DFT results

compound & system & method & remark & result \\
\hline
amorphous InGaZnO4 with an OH coverage of 6.9 nm⁻² & etch step *Ga + *OH + HF(g) + HF(g) → *Ga-F + HF(g) + H2O(g) (HF turning OH into H2O, with a second HF as the proton's relay, with its F going to Ga), 1.16 nm² surface cell & HSE06-D3(BJ)//r2SCAN+rVV10 & not checked against measurements; a barrierless path may exist; a higher saddle may lie on the way; one patch of a glass that a learned potential made; the product is barely a minimum; the saddle covers only a later part of the step; the saddle covers only part of the step; the surface is metastable, as it has a lower form & reverse barrier from the adsorbed products 0.02 eV \\
a free-standing (101) film of 8 cation layers cut from polar orthorhombic (Pca21) Hf0.5Zr0.5O2 & polar axis c, Hf and Zr in alternate planes, 1×2 cell, with 1 × (F⁻ added on the positive face and O replaced by F on the negative face) per 74 Å² cell & r2SCAN+rVV10 & not checked against measurements & eff. coordination no., cation layer 7 from the positive-polarization side 6.4; eff. coordination no., cation layer 8 from the positive-polarization side 5.2 \\